Crystal, Theory, Remark, Bond dissociation energy at 0 K [eV]
gas-phase Ir(O)H₂ fragmenting into Ir(O)H and atomic hydrogen, CCSD(T)//ωB97X-D3(BJ), not checked against measurements; some of this molecule's thresholds have a large triples correction, 2.91